First-principles data

TiNbWAl (F-43m, no. 216) by GGA-PBEsol → enthalpy of formation -0.18 eV atom⁻¹
Sc2CS (P63/mmc) by N12 → DOS near EF (about ±0.2 eV) 0.072 states/eV per atom
Ba3Hg10In (C2/m), Sn substituting for Hg (10-fold site), 1 in 20 by GGA-PBEsol → substitution energy E_sub -0.03 eV
TaMoSe4 (Pmma, no. 51), isolated sheet, 1L by HSE06+D3(BJ) → workfunction 5.66 eV
Ag4ZnCdAl2Te8 (C2, no. 5) by LDA → DOS near EF (about ±0.4 eV) 0.517 states/eV per atom
BaRhBiO6 (P312, no. 149), neutral O vacancy (VO), 27 atoms per supercell, pure elements as reference by GGA-PBEsol → defect formation energy 1.42 eV
InSbSeTe2 (R-3m), sheet, 2 layers by HSE06+D3 → ionisation energy 5.02 eV
FeAl3Si2 (Pbcn, no. 60), Al-site Zn (ZnAl) (10-fold site), substitution level 1/12 by HSE → DOS near EF (about ±0.4 eV) 0.211 states/eV per atom
CaPtAl, (100)-cut slab, about 7 Å thick, with tin in place of the outermost aluminum by LDA → DOS near EF (about ±0.2 eV) 0.476 states/eV per atom
Ba2Mg2Sb2O (P6_3/mmc, no. 194), neutral Mg vacancy (VMg), 42-site supercell by WC (remark: doubtful: the moment doesn't fit the electron count, so bands are partly filled on this k-mesh) → net spin magnetisation per cell 0.984 μB, largest local spin magnetic moment μ_spin 0.213 μB
AuCuGa2O4(11-20) surface (P-6m2, no. 187), 4.5 Å thick film by GGA-PBEsol → ionisation energy 4.77 eV
LaPtBi (P63mc), (11-20) surface, 4.7 Å film by r²SCAN → surface formation energy 0.75 J m⁻²
W2SeTe3, neutral Te-on-Se antisite in a sheet, 36-atom cell, from the pure elements by HSE (remark: doubtful: it includes the strain energy of another functional's geometry) → defect formation energy 0.62 eV
Pt3AgCu4 (Pmm2, no. 25) by EAM (force field) → Hill-averaged shear modulus GH 40.64 GPa, Hill-averaged Young's modulus 112.4 GPa, Γ-point frequency of the computational cell's topmost phonon branch 245.8 1/cm, Voigt-Reuss-Hill Poisson ratio ν_VRH 0.383, longitudinal sound velocity vl (polycrystalline) 3.795 km s⁻¹, isotropic aggregate VS 1.654 km s⁻¹
YRh4Ga2Al (R-3m, no. 166) by MACE-MPA-0 (machine-learned potential) (remark: without LO-TO splitting) → highest phonon wavenumber at q = 0 (without LO–TO splitting) 331 1/cm
NbMoGe4 (C2/m, no. 12) by rev-vdW-DF2 (remark: doubtful: it includes the strain energy of another functional's geometry) → enthalpy of formation -0.24 eV atom⁻¹
Pt3PdS8 (R-3m, no. 166) by PET-MAD-S 1.6+D3(BJ) (machine-learned potential) → lowest optical-branch frequency at the BZ center (negative for an imaginary mode) 114.2 1/cm
V4AlSe8(001) surface (F-43m, no. 216), 10.1 Å thick film by PET-OMat-S (machine-learned potential) → surface formation energy 0.24 J m⁻²
Zr3IrNi2Zn3 (P-62m, no. 189), Ni-site Co (CoNi), substitution level 1/6 by HSE → DOS near EF (about ±0.4 eV) 0.545 states/eV per atom
CaPdPtGe2 (I-4m2), (100) surface, 8.6 Å film by SevenNet-0 (machine-learned potential) → surface formation energy 0.64 J m⁻²
La2Y3ScTe6 (P-1, no. 2), neutral Sc-on-Y antisite defect (ScY) (site 1 of 2), 36-site supercell by r²SCAN → DOS near EF (about ±0.4 eV) 0.723 states/eV per atom
TiTaFeCo (F-43m, no. 216) by LDA (remark: doubtful: it includes the strain energy of another functional's geometry) → enthalpy of formation -0.29 eV atom⁻¹
ordered AlP0.5As0.5(100) surface (Pca2_1, no. 29), 10.2 Å thick film by GGA-PBEsol → surface formation energy 0.70 J m⁻²
HPbSeBr (C2/m), Te substituting for Br, 1 in 6 by HSE → calculated width of the largest electronic gap close to EF 1.707 eV, calculated highest occupied to lowest unoccupied eigenvalue gap 0.000 eV, net spin magnetisation per cell 1 μB, largest local spin magnetic moment μ_spin 0.406 μB